We ran transition-state theory on r2SCAN+rVV10 (no better than guessing on published processes) on the initial uptake of tetrakis(dimethylamido)hafnium with no inhibitor on TiN(111), with a full layer of NH in the places of the next N versus amorphous HfO2 with 6.7 OH per nm² (partial pressure of the precursor: 10 Pa) (remark: this method missed its lab check on sticking probabilities; first steps on ideal surfaces, not a film's selectivity; one patch of a glass that a learned potential made; this approach missed its lab check on selectivity) and found that its log10 of the uptake rate on NH-covered TiN over that on HfO2 (150 °C) is -7.2, its log10 of the uptake rate on NH-covered TiN over that on HfO2 (250 °C) is -7.5 and its log10 of the uptake rate on NH-covered TiN over that on HfO2 (350 °C) is -7.7.